{"compound": "lone Cu adatom on Cu(111) capped with one pseudomorphic Co monolayer", "method": "transition-state theory on r2SCAN+rVV10 with PBEsol's prefactor", "remark": "not checked against measurements; the added element's arrangement is assumed; only a scale, as the barrier is under 3 kT", "adatom hop rate per path along the easy diffusion direction at 25 °C [s⁻¹]": 3.7e+11, "adatom hop rate per path along the easy diffusion direction at 100 °C [s⁻¹]": 5.2e+11, "adatom hop rate per path along the easy diffusion direction at 250 °C [s⁻¹]": 7.6e+11, "adatom hop rate per path along the easy diffusion direction at 400 °C [s⁻¹]": 9.5e+11}
{"compound": "electron-impact ion-pair formation of Pd⁺ and Cl⁻ from gas-phase PdCl", "method": "CCSD(T)//ωB97X-D3(BJ)", "remark": "not checked against measurements", "0 K thermochemical threshold energy [eV]": 7.56}